{"formula": "bare TiN(100) surface", "case": "O atom (in C2F3O2; bonded to C, and to Ti of the surface; one of 2 alike) of reacted CF3COOH (split into C2F3O2 (on Ti) and H (on N)), coverage = 0.86/nm2", "xc": "r2SCAN ΔSCF on r2SCAN+rVV10 geometries", "remark": "its lab check passed, but had no case like this; other products may be lower", "O 1s binding energy (referenced to the Fermi level, calibrated to one measured line) [eV]": 532.31}
{"formula": "H3PO4-induced Ge-Ge bond breaking in Ge(GeH3)(OH)2-GeH3 (a germanium cluster model) in water", "case": "3 added explicit waters, c(etchant) = 1 mol/L, along the associative path", "xc": "ωB97M-V/SMD//B3LYP-D4", "remark": "this method missed its lab check", "electronic energy of the reactant complex relative to the isolated reactants [kJ/mol]": -58.5, "E_el(TS1) − E_el(separated reactants) for Ge–O bond formation with H transfer [kJ/mol]": 55.3, "ΔE_elec of the first intermediate (adduct) vs. separated reactants [kJ/mol]": 37.8, "electronic energy of TS2 (Ge–Ge bond cleavage) relative to separated reactants [kJ/mol]": 72.6, "electronic energy change from the isolated reactants to the second intermediate (bond cleaved, center bearing a new group) [kJ/mol]": 65.4, "ΔE(TS3) vs. separated reactants (2 H transfers) [kJ/mol]": 66.4}
{"formula": "amorphous Al2O3 surface with an OH density of 7.2 nm⁻²", "case": "reaction SiMe3(NEt2) → SiMe3* + NEt2* (SiMe3(NEt2) = (diethylamino)trimethylsilane), at a gas pressure of 10 Pa, in a 1.11 nm² simulation cell", "xc": "transition-state theory on ωB97M-V//r2SCAN+rVV10", "remark": "r2SCAN+rVV10 missed its lab check on sticking probabilities; one patch of a glass that a learned potential made; the slab has a lower form; with estimated vibrations", "log10 of the forward rate constant from the adsorbed state (s⁻¹) at 250 °C": -3.7}
{"formula": "surface reaction SiI2N(C(CH3)(NCH(CH3)2))(CH(CH3)2)(ads) → SiIN(C(CH3)(NCH(CH3)2))(CH(CH3)2)(ads) + I(ads) on NiSi2(111) (Si termination)", "xc": "harmonic transition-state theory on rev-vdW-DF2", "remark": "this method missed its lab check on barriers", "log₁₀ of the forward rate constant k_f (s⁻¹) at 200 °C": 9.5, "log₁₀ of the forward rate constant k_f (s⁻¹) at 300 °C": 10.1, "log₁₀ of the forward rate constant k_f (s⁻¹) at 400 °C": 10.4, "log10 of the reverse reaction rate per site in s⁻¹ at unit coverages and 300 °C": 5.1}
{"formula": "Al(Me-AMD)Cl2 adsorbed on Al/Ir-terminated IrAl(110)", "case": "Me-amd: N,N'-dimethylacetamidinate", "xc": "rev-vdW-DF2", "minimum adsorbate–surface Al–Ir distance [Å]": 2.42, "shortest bond from adsorbate Al to surface Al [Å]": 2.92, "minimum adsorbate–surface N–Al distance [Å]": 2.05, "minimum adsorbate–surface N–Ir distance [Å]": 2.15, "minimum adsorbate–surface Cl–Al distance [Å]": 2.75, "d(Al–N) in the adsorbate [Å]": 2.07}
{"formula": "gas-phase reaction AlH2Br → AlHBr + H", "xc": "r2SCAN-D4//PBE0-D3(BJ)", "remark": "not checked against measurements", "molar enthalpy of reaction at 298 K [kJ/mol]": 330.8}
{"formula": "Rh(CH2CHCH2)3 adsorbed on Rh(111)", "xc": "detailed balance with unit sticking on rev-vdW-DF2", "remark": "this method missed its lab check on binding energies", "log10(k_des/s⁻¹) at 200 °C": 4.0, "log10(k_des/s⁻¹) at 300 °C": 6.3, "log10(k_des/s⁻¹) at 400 °C": 7.9}
{"formula": "L12 Rh3Ta", "xc": "r2SCAN", "remark": "not checked against measurements", "resistivity–mean free path product, constant-λ approximation [×10⁻¹⁶ Ω m²]": 9.98}
{"formula": "In-Ga-Zn oxide (amorphous, 1:1:2 metal atomic ratio)", "case": "O atom (neighbours Zn at 2.03 Å (which has 4 O), Zn at 2.11 Å (4 O), In at 2.11 Å (6 O), In at 2.32 Å (6 O)), pristine structure from quench run 4, 1 eV line broadening, absolute energy scale set by the measured peak of ZnO", "xc": "r2SCAN with a full core hole", "remark": "not checked against measurements; a learned potential made the glass", "X-ray absorption cross-section σ at O K-edge peak 1 of 4 [Mb]": 1.07, "σ_peak (O K-edge, 2nd of 4 peaks) [Mb]": 0.92, "O K-edge XANES peak cross-section (peak 3 of 4) [Mb]": 0.61, "O K-edge XAS peak cross-section (peak 4 of 4) [Mb]": 0.35}
{"formula": "clean W(110) surface", "case": "reaction SiMe3(NEt2) → C7H18NSi* + H* (by C-H scission; SiMe3(NEt2) = (diethylamino)trimethylsilane), at a gas pressure of 10 Pa, in a 1.13 nm² simulation cell", "xc": "transition-state theory on r2SCAN+rVV10", "remark": "this method missed its lab check on sticking probabilities", "Arrhenius activation energy referenced to the adsorbed state at 250 °C [eV]": 0.26, "log10 of the first-order pre-exponential factor for reaction of the adsorbed species in s⁻¹ at 250 °C": 11.8, "log10 of the forward rate constant from the adsorbed state (s⁻¹) at 250 °C": 9.3, "log10 of the rate constant of the reverse reaction in s⁻¹ at 250 °C": -1.6, "decadic logarithm of the reaction probability per incident molecule at 250 °C": 0.0}
{"formula": "gaseous WO2Me2", "case": "name: dimethyldioxotungsten", "xc": "B2GP-PLYP-D3(BJ)//ωB97X-D3(BJ)", "remark": "not checked against measurements", "first adiabatic ionization energy [eV]": 10.32, "electron affinity (vertical) [eV]": 0.50, "adiabatic EA [eV]": 1.04, "anion vertical electron detachment energy (VEDE) [eV]": 1.66}
{"formula": "the third transition state in the aqueous cleavage of the Si-O bond of Si(OH)2F-OH by HF2⁻", "case": "3 further explicit waters, etchant at 1 mol/L, associative path; at this point: Si-O breaks", "xc": "B3LYP-D4/C-PCM", "r(Si–O_leaving) [Å]": 2.203, "imaginary frequency magnitude [cm-1]": 146}
{"formula": "interstitial H in a non-crystalline In-Ga-Zn mixed oxide (In:Ga:Zn = 5:1:6 by moles of metal)", "case": "simulation cell of 162 atoms, sample ID 6, Fermi level at the conduction band bottom, energies vs. ½H2", "xc": "DD-PBE0", "remark": "a learned potential made the glass; the activation energy is too high, to judge by measurements", "combined formation (lowest) and long-range migration energy, E_f + E_b, in the +1 charge state [eV]": 0.50}
{"formula": "isolated neutral B–Os atom pair", "case": "lowest state found, E(AB) − E(A) − E(B)", "xc": "scalar-relativistic MP2", "remark": "not checked against measurements", "potential energy of interaction with the atoms 0.2 Å apart [eV]": 6053.3, "potential energy of interaction with the atoms 0.25 Å apart [eV]": 3694.3, "potential energy of interaction with the atoms 0.3 Å apart [eV]": 2415.8, "potential energy of interaction with the atoms 0.35 Å apart [eV]": 1637.5, "potential energy of interaction with the atoms 0.4 Å apart [eV]": 1136.5, "potential energy of interaction with the atoms 0.45 Å apart [eV]": 807.8}
{"formula": "amorphous La2O3 with one added Mo atom", "case": "charge +6, Fermi level at the gap centre, ⟨lowest-energy site⟩ averaged over the simulation cells", "xc": "r2SCAN+rVV10 on r2SCAN geometries", "remark": "not checked against measurements; a learned potential made the glass; the glass settled further in some cells", "E_sol vs. bulk Mo [eV]": -0.05, "solution energy referenced to the isolated Mo atom [eV]": -6.03}
{"formula": "RhSi (rhodium silicide)", "sg": "Pnma", "case": "off-stoichiometric, +0.2 at.% Si", "xc": "RPBE + dilute-defect thermodynamics", "remark": "the same calculation in r2SCAN missed its lab check on diffusion in compounds", "E_a,eff(V_Si, ∥b, 300 °C), formation + migration [eV]": 4.13, "apparent activation energy for b-axis diffusion at 300 °C, Rh interstitial mechanism, formation plus migration [eV]": 5.22, "apparent activation energy for b-axis diffusion at 300 °C, Si interstitial mechanism, formation plus migration [eV]": 1.81}